Simulation summary

Calculations on Ca5Pt2Ag in No. 140 with r²SCAN yield an ε2 at 0.5 eV excluding the intraband (Drude) term of 58, an ε2 at 0.75 eV excluding the intraband (Drude) term of 40, an ε2 at 1 eV excluding the intraband (Drude) term of 31, an ε2 at 1.25 eV excluding the intraband (Drude) term of 21, an ε2 at 1.5 eV excluding the intraband (Drude) term of 17 and an ε2 at 2 eV excluding the intraband (Drude) term of 11.
With r2SCAN+U, we obtain for CrCmTeO6 in No. 163 a ΔHf of -2.32 eV atom⁻¹.
Calculations on Fe2Pd2Au in C2/m with r²SCAN yield a bulk resistivity times mean free path along the axis where the product is largest of 12.4 ×10⁻¹⁶ Ω m² and a current spin polarization of 72 %.
Calculations on MnRuAs2 in No. 31 with r²SCAN yield a bulk modulus K of 119 GPa.
Calculations on PaPtCu in No. 194 with r²SCAN yield an optical absorption per unit volume of a small spherical particle in water between 400 and 700 nm of 11 μm²/μm³ and an optical absorption per unit volume of a small spherical particle in water between 700 and 1350 nm of 4.0 μm²/μm³.
Calculations on RaTe2O6 in No. 63 with r²SCAN yield a splitting of the top two valence bands of 0.03 eV.
Calculations on Ba2Mg3Zn4 in No. 64 with r²SCAN yield an ε2 at 3 eV excluding the intraband (Drude) term of 8.7 and an ε2 at 5 eV excluding the intraband (Drude) term of 2.6.
Calculations on Mg5Al2Sn in No. 140 with r²SCAN yield a calculated energy gap of 0.00 eV.
With r²SCAN, we obtain for KEuPO4 in No. 62 a phosphorus 3p occupation number per atom of 1.1, a barycentre of the filled part of the P 3p band referenced to the valence band edge Ev of -9.18 eV, an oxygen 2p occupation number per atom of 5.0 and a barycentre of the filled part of the O 2p band referenced to the valence band edge Ev of -6.83 eV.
Calculations on CaYAg2Ga4 in No. 38 with r²SCAN yield an ε′(633 nm) of -3.0 and an imaginary part of the dielectric constant at a wavelength of 633 nm of 20.
With r²SCAN, we obtain for MgHfB4 in Immm a ΔHf of -0.57 eV atom⁻¹.
Calculations on ordered CuSe0.5S1.5 in No. 6 with r²SCAN yield a λ at the reflectance dip of 570 nm and a R at the reflectance dip of 12 %.
With r²SCAN, we obtain for CsPuMo2O8 in P-3m1 a volume of 21.9 Å3/atom.
Calculations on CsMnSn3O8 in No. 1 with r2SCAN+U yield a mh at 26° to the (100) plane normal of 3.5 m₀, a hole effective mass at 10° from [01−1] of 8.9 m₀ and a hole effective mass at 10° from [111] of 31 m₀.
With r2SCAN+rVV10, we obtain for C16H12Ca3N2O16 in No. 2 an energy above the ground-state hull of 135 meV/atom, a cohesive energy of 5.44 eV atom⁻¹ and a density of 1.94 g/cm^3.
Calculations on Mn3CoP4 in No. 6 with r²SCAN yield a log-log slope of magnetic moment versus volume of 2.42 and a hydrostatic bulk modulus of 121 GPa.